With HISS, we obtain for substitutional F at the O site in low-density amorphous InGaZnO₄ (ρ = 5.53 g/cm³) (Fermi level at the conduction band edge, reference states ½F₂ and ½O₂, oxygen site with original nearest neighbors Ga (1.87 Å) and In (2.11, 2.24, 2.42 Å)) (remark: a learned potential made the glass; not checked against measurements; one site in one model; includes a lasting rearrangement of the glass) a formation energy (charge +1) of -0.53 eV and a formation energy (charge -1) of 0.72 eV.
Calculations on the band of the umbrella of CH3 bonded to N (2 modes per cell) at the reacting site after the step O-H* + SiMe3(NMe2) → O-SiMe2(NMe2)* + CH4 on OH-terminated amorphous SiO₂ (4.1 OH nm⁻²) (cell area 1.5 nm²) with rev-vdW-DF2 (remark: such values missed their lab check in r2SCAN+rVV10; one small patch, and a learned potential made the glass; the product may have lower forms) yield a harmonic wavenumber (intensity-weighted mean) of 1409 cm-1.